DFT results

| crystal | space group | system | functional | result |
|---|---|---|---|---|
| NiPdSi2 | Pmc21 | - | r2SCAN | width of the spectral range with hyperbolic behavior 0.00 eV; C*<sub>ab</sub> 1; lightness L* 76; a* -1; CIELAB b* -1; minimum principal-axis plasma energy ħω_p,min 4.27 eV |
| TaTi<sub>2</sub>Sr<sub>3</sub>O<sub>9</sub> | P-3c1 | double counting: following, bands: r2scan, kelvin: 600, wavelength: 5000 | r2SCAN+DMFT at 600 K with no U on the anions | band gap in the paramagnetic state (DMFT optics) 0.0 eV; DMFT-calculated reflectivity R at λ = 5000 nm 93 %; DMFT absorption coefficient at 5000 nm 25.5 per μm; conductivity spectral weight from 0 to 0.5 eV in DMFT, normalised to its band-theory value 86 %; share of incident solar energy absorbed by a flat surface in DMFT 77 %; DMFT-calculated visible light transmission (VLT) through a 10 nm metal layer 94 % |